With PW6B95-D3(BJ)//ωB97X-D3(BJ), we obtain for the product complex (PC) of CH$_3$CH$_2$OH(g) + Si(OCH$_3$)(OSiH$_3$)$_3$(g) → Si(OH)(OSiH$_3$)$_3$(g) + CH$_3$CH$_2$OCH$_3$(g) (singlet; second reactant: a molecular model of a methoxy group; surface modeled: silica) (remark: not checked against measurements) a 298 K enthalpy referenced to the isolated reactants of -52.9 kJ mol⁻¹. With PBE0-D3(BJ)//ωB97X-D3(BJ), we obtain for the reactant complex of the gas-phase abstraction Rh(EtCp)(chd) + H → Rh(cyclo[C(CH2CH2)CHCHCHCH])(chd) + H2 (doublet; chd: 1,3-cyclohexadiene) (remark: not checked against measurements) a 298 K enthalpy referenced to the isolated reactants of -108.6 kJ mol⁻¹.